Computed values

Within HSE, a (10-2)-oriented surface of ReSr2LiN4 in P21/m (SrN (out of Sr2N) termination above Sr (out of Sr2N) and N, from the bulk band edges) is found to have a valence band maximum below the vacuum level of 3.42 eV. Within r²SCAN, the (10-1) surface of Cs2NaCo(CN)6 in P21/c (ending in N over N, C and C, from the bulk band edges) is found to have a valence band maximum below the vacuum level of 7.45 eV. A (001)-oriented surface of K3LaAs2O8 in P21 (O (out of KAsO) termination above KAs (out of KAsO) and O, from the bulk band edges) was studied in r²SCAN, where its valence band maximum below the vacuum level equals 7.29 eV. Within r²SCAN+rVV10, a (100)-oriented surface of MgSrBaAsP in Cmc21 (MgSrBaAsP termination above MgSrBaAsP, from the bulk band edges) is found to have a valence band maximum below the vacuum level of 3.82 eV. A (100)-oriented surface of elpasolite YNaCs2Cl6 (a half layer of Cs2Cl2 termination above NaYCl4, from the bulk band edges) was studied in HSE, where its valence band maximum below the vacuum level equals 7.06 eV. A (11-20)-oriented surface of RbMgCO3F in P-62m (MgF termination above Mg2OF2, from the bulk band edges) was studied in HSE, where its valence band maximum below the vacuum level equals 6.93 eV. The (10-10) surface of BaSr2Y6O12 in P-6 (ending in O over O and Sr, from the bulk band edges) was studied in r²SCAN, where its valence band maximum below the vacuum level equals 5.51 eV. Within HSE, a (11-20)-oriented surface of MgS in R3m (MgS termination above MgS, from the bulk band edges) is found to have a valence band maximum below the vacuum level of 7.21 eV. A (110)-oriented surface of Pb4AgO4Cl in P4/n (Pb termination above O, from the bulk band edges) was studied in HSE, where its valence band maximum below the vacuum level equals 5.17 eV. A (001)-oriented surface of Ti2MnO4 in I41/a (Mn termination above 2 O, from the bulk band edges) was studied in r²SCAN+U, where its valence band maximum below the vacuum level equals 4.31 eV. A (100)-oriented surface of CuY2BaO5 in Pnma (YO2 termination above BaO, from the bulk band edges) was studied in HSE, where its valence band maximum below the vacuum level equals 5.06 eV. Within HSE, the (1-23) surface of Ge3Si13 in P1 (ending in Ge2Si6 over GeSi7, from the bulk band edges) is found to have a valence band maximum below the vacuum level of 5.22 eV. The (11-1) surface of CuInSeS in Cc (ending in Cu over Se, from the bulk band edges) was studied in HSE, where its valence band maximum below the vacuum level equals 5.78 eV. Within HSE, a (10-10)-oriented surface of SnCuEr3S7 in P63 (S termination above S and Er, from the bulk band edges) (remark: 4f levels left out) is found to have a valence band maximum below the vacuum level of 6.20 eV. Within HSE, a (0001)-oriented surface of corundum-type Ta2Mg4O9 in P-3c1 (Mg termination above 3 O, from the bulk band edges) is found to have a valence band maximum below the vacuum level of 6.49 eV. The (001) surface of Ag2Al2SeS3 in C2 (ending in Ag over Se, from the bulk band edges) was studied in r²SCAN, where its valence band maximum below the vacuum level equals 5.99 eV. A (110)-oriented surface of Zn4TeSe3 in P-43m (Zn2Se2 termination above Zn2TeSe, from the bulk band edges) was studied in r²SCAN+rVV10, where its valence band maximum below the vacuum level equals 5.71 eV. Within r²SCAN, a (111)-oriented surface of double perovskite InNaCs2F6 (a half layer of Na termination above CsF3, from the bulk band edges) is found to have a valence band maximum below the vacuum level of 7.04 eV. A (11-1)-oriented surface of ZnMg3O4 in Cm (Mg2O2 termination above MgZnO2, from the bulk band edges) was studied in HSE, where its valence band maximum below the vacuum level equals 6.30 eV. Within HSE, the (001) surface of Ca3TeO6 in P21/c (ending in O over O and CaTe, from the bulk band edges) is found to have a valence band maximum below the vacuum level of 7.01 eV. A (010)-oriented surface of CdHgS2 in Pmn21 (HgS termination above HgS, from the bulk band edges) was studied in r²SCAN+rVV10, where its valence band maximum below the vacuum level equals 5.99 eV. A (110)-oriented surface of BaAs2O6 in C2/c (O termination above Ba, from the bulk band edges) was studied in HSE, where its valence band maximum below the vacuum level equals 7.31 eV. A (110)-oriented surface of N2H7GaF4 in C2/m (H termination above H and NH2, from the bulk band edges) was studied in r²SCAN+rVV10, where its valence band maximum below the vacuum level equals 7.24 eV. A (10-1)-oriented surface of Pt2CuS4 in P2/m (Cu termination above 2 S, from the bulk band edges) was studied in HSE, where its valence band maximum below the vacuum level equals 6.12 eV. Within HSE, a (100)-oriented surface of Sn4MnTe5 in I4 (SnTe termination above MnTe, from the bulk band edges) is found to have a valence band maximum below the vacuum level of 4.32 eV. Within HSE, the (100) surface of Ba3Bi2O6 in I4/mmm (ending in Ba3Bi2O6 over Ba3Bi2O6, from the bulk band edges) is found to have a valence band maximum below the vacuum level of 2.15 eV. A (110)-oriented surface of WVO4 in I41md (2 O termination above VW, from the bulk band edges) was studied in r²SCAN+U, where its valence band maximum below the vacuum level equals 5.58 eV. The (10-11) surface of La3SnO6 in R-3 (ending in half a plane of Sn over O, from the bulk band edges) was studied in r²SCAN, where its valence band maximum below the vacuum level equals 3.88 eV. Within r²SCAN, the (101) surface of BeCdSi2As4 in I-4 (ending in As over Be, from the bulk band edges) is found to have a valence band maximum below the vacuum level of 5.23 eV. Within r²SCAN, a (001)-oriented surface of Ag2B2SeS3 in C2 (Ag termination above Se, from the bulk band edges) is found to have a valence band maximum below the vacuum level of 5.01 eV. A (100)-oriented surface of Zn2GeSiN4 in P21 (ZnGeN termination above N, from the bulk band edges) was studied in HSE, where its valence band maximum below the vacuum level equals 6.75 eV. Within r²SCAN, the (21-30) surface of Cs2NaC6N9 in P63/m (ending in 0.5 N (out of NaN) over C, 2 N (out of CN2), C, half a plane of N, Cs, C (out of CN2), N, NaN0.5 (out of NaN) and N, from the bulk band edges) is found to have a valence band maximum below the vacuum level of 6.60 eV.